Computed values

Task: estimate the GGA-PBE result for the Pb2SSe (11-20) surface (space group No. 166) (4.3 Å film).
Answer: surface energy γ 0.18 J/m²

Task: estimate the revTPSS result for the (110) surface of rock-salt PbSe (space group Fm-3m) (4.4 Å film) (remark: doubtful: it includes the strain energy of another functional's geometry).
Answer: surface energy γ 0.24 J/m²

Q: What does GGA-PBE give for the CdAl4 (10-11) surface (space group No. 166) (10.0 Å film)?
A: The surface energy γ is 0.69 J/m².

Q: What does EAM (force field) give for the (100) surface of Co2NiAl (space group I4/mmm) (7.0 Å film)?
A: The surface energy γ is 1.68 J/m².

Q: What does LDA give for the γ-SnF2 (001) surface (space group No. 92) (6.1 Å film) (remark: doubtful: it includes the strain energy of another functional's geometry)?
A: The surface energy γ is 0.47 J/m².

Q: What does PBE+D3(BJ) give for the BaSn3 (0001) surface (space group No. 194) (10.8 Å film)?
A: The surface energy γ is 0.49 J/m².

Q: What does GGA-PBEsol give for the (11-20) surface of CsCrS2 (space group R-3m) (3.7 Å film)?
A: The surface energy γ is 0.23 J/m².

Task: estimate the MACE-MPA-0+D3(BJ) (machine-learned potential) result for the o-HfO2 (100) surface (space group No. 29) (5.2 Å film).
Answer: surface energy γ 1.31 J/m²

Q: What does GGA-PBE give for the (100) surface of ZrO2 (space group P42/nmc) (7.1 Å film) (remark: doubtful: it includes the strain energy of another functional's geometry)?
A: The surface energy γ is 0.90 J/m².
When ZrO2 (tetragonal, P42/nmc) is measured, the mean surface energy is 0.9 J/m² (nanostructure, surface enthalpy, nanocrystalline samples, area from XRD crystallite size, oxide melt solution calorimetry).

Q: What does RPBE give for the (010) surface of Si2N2O (space group Cmc21) (5.5 Å film) (remark: doubtful: it includes the strain energy of another functional's geometry)?
A: The surface energy γ is 1.85 J/m².

Q: What does GGA-PBEsol give for the Ru2NiAl3 (100) surface (space group No. 65) (4.1 Å film)?
A: The surface energy γ is 2.52 J/m².

Q: What does MACE-MPA-0 (machine-learned potential) give for the Ge2N2O (110) surface (space group No. 44) (11.8 Å film)?
A: The surface energy γ is 1.53 J/m².